Computed values

Calculations on EtSH adsorbed on bare CoSi2(111), ending in a Si-Co-Si trilayer (coverage 0.91 per nm², intact) with vdW-DF2 yield a shortest bond from adsorbate S to surface Co of 2.39 Å.